Simulation summary

adsorbate-free α-Al₂O₃(0001), ordered monolayer of the carboxylic acid C11H5F17O2 (R-COOH → RCOO* + H*, R = 1H,1H,2H,2H-perfluorodecyl, H* on a surface anion), 3.41 molecules per nm², 2 per cell
functional: BEEF-vdW on rev-vdW-DF2 geometries
remark: this kind of calculation missed its lab check; such changes were mostly too negative; includes a rearrangement of the surface
coating-induced vacuum level shift without band bending: 0.73 eV

Br/RuAl(110) with 4.0 Br atoms nm⁻² adsorbed on the originally clean surface, 1.00 nm² cell
functional: RPBE//r2SCAN+rVV10
remark: r2SCAN+rVV10 missed its lab check on level shifts; r2SCAN+rVV10's magnetism here may be an artefact
work function: 4.63 eV
change in surface work function compared with the surface before modification: 0.05 eV

free-standing (111) slab of polar orthorhombic (Pca21) HfO₂ with 8 cation layers, polar axis c, with 1 × (OH⁻ added on the positive face and H⁺ added on the negative face) per 45 Å² cell
functional: r2SCAN+rVV10
remark: not checked against measurements
film-center polar displacement along the bulk polar direction divided by the bulk polar displacement: 103 %
mid-film cation–anion polar displacement (in-plane magnitude): 0.234 Å
mid-film polar displacement δz (cations relative to anions, z toward the positive face): 0.180 Å

CH₃CH₂OH(a) → CH₃CH₂O(a) + H(a) on the Ir(111) surface with a preadsorbed fluorine density of 11.6 atoms/nm², 1.03 nm² cell
functional: RPBE//rev-vdW-DF2
barrier height from the adsorbed reactant to the transition state: 1.44 eV
reverse barrier height, Eb,rev, from products at infinite separation on the surface: 0.82 eV
difference in gas-referenced transition-state energy between the covered and clean surfaces (covered − clean): -0.17 eV

elementary step COOH* + * → COH* + O* on Pt(111)
functional: r2SCAN+rVV10//rev-vdW-DF2
remark: the same calculation in rev-vdW-DF2 missed its lab check
barrier height from the adsorbed reactant to the transition state: 2.23 eV

Cu_Si substitutional defect at the Σ11 (113) symmetric [11̄0]-tilt grain boundary in fluorite NiSi₂, one solute atom per 0.72 nm²
functional: r²SCAN
remark: not checked against measurements
change in ideal work of separation per segregant atom, Rice-Wang thermodynamic model, segregant at its most favourable site on either fracture surface (negative if embrittling): 0.69 eV
W_sep(segregated) − W_sep(clean), solute at the lowest-energy site on either fracture surface: 0.15 J/m2
surface segregation energy from a substitutional site in bulk NiSi₂, solute at its most stable site on either fracture surface (negative if bound): 1.01 eV

a-Si₂N₂O surface with 1.7 NH₂ nm⁻², 3.4 OH nm⁻² and 3.4 NH nm⁻², reaction N-H* + Hf(NMe2)4 → N-Hf(NMe2)3* + HNMe2 (Hf(NMe2)4 = tetrakis(dimethylamido)hafnium), 1.18 nm² cell, gas at 10 Pa
functional: transition-state theory on HSE06-D3(BJ)//r2SCAN+rVV10
remark: r2SCAN+rVV10 missed its lab check on sticking probabilities; crowded by its periodic images; its edge-sharing tetrahedra may be unusually reactive; one patch of a glass that a learned potential made; the adsorbed molecule has a nearly broken bond; the saddle may be that of another motion; the slab has a lower form; with estimated vibrations
log10(r_net / s⁻¹) per site at 150 °C, competing reactions neglected: 1.9
log10(r_net / s⁻¹) per site at 250 °C, competing reactions neglected: -0.2
log10(r_net / s⁻¹) per site at 350 °C, competing reactions neglected: -1.7
log10(r_net / s⁻¹) per site at 450 °C, competing reactions neglected: -2.7

ZrO₂:Te (12.5 cat%) in the monoclinic P21/c phase, stress-free, one quasi-random Zr28Te4O64 cell
functional: r2SCAN+rVV10
average Bader charge of Te: 2.49 e
average Bader charge of Zr: 2.68 e
average Bader charge of O: -1.33 e

acid dissociation equilibrium [Ru(NH₂OH)₂(H₂O)₄]³⁺ ⇌ [Ru(NH₂OH)₂(OH)(H₂O)₃]²⁺ + H⁺ in water, ligand, in any protonation state: hydroxylamine
functional: PBE0-D3(BJ)/SMD//B3LYP-D4 with 12 explicit outer waters
remark: the same calculation in ωB97M-V/SMD missed its lab check; the method's mean absolute error on like measurements is 2.2 log units
pKa (25 °C): 0.2

low-cristobalite SiO₂ (101) facet terminated by single silanols at 4.9/nm², Cl atom (in Cl3H2HfO3Ti; bonded to Ti; accepting an H bond from O; one of 3 alike) of the adsorbed product of the step Hf-O-H* + TiCl4 → Hf-O-TiCl3* + HCl (earlier: HfCl4 binds at O-H and loses Cl as HCl, then H2O replaces the grafted group's Cl with OH, releasing HCl (three times)), coverage 0.61 per nm²
functional: PBEsol ΔSCF on r2SCAN+rVV10 geometries
remark: its lab check passed, but had no case like this; the product may have lower forms
Cl 2p3/2 core-electron binding energy (CEBE) from the adsorbate-free substrate's vacuum level on a scale anchored to one measured line: 204.47 eV

dissociation step *Mo(C₆H₆)(CO) → *Mo(C₆H₆) + *CO on O/Mo(110) with 8.0 O atoms per nm² already on the surface, 1.12 nm² cell
functional: r2SCAN+rVV10//rev-vdW-DF2
remark: the same calculation in rev-vdW-DF2 missed its lab check on clean surfaces' barriers; the layer rearranges into a higher form than its reference, and a lower one may exist; the barrier may be too high, as the path starts above the reactants' lowest state
barrier height from the adsorbed reactant to the transition state: 1.17 eV

amorphous InGaZnO4 (cooled at 270 K/ps), Ga atom (with a share of the trapped electrons; neighbours O at 1.89, 1.93 and 1.98 Å; nearest metal Zn at 2.56 Å; 1.68 Å from the defect) at an O vacancy (charge 0; the missing O was bonded to 1 In, 1 Ga and 2 Zn; nearest metals Zn at 1.7 Å, Zn at 1.7 Å, Ga at 1.7 Å, In at 2.4 Å and In at 3.4 Å)
functional: r²SCAN
remark: a learned potential made the glass; includes a lasting rearrangement of the glass
defect-induced increase in the s-electron population of the atom's sphere: 0.10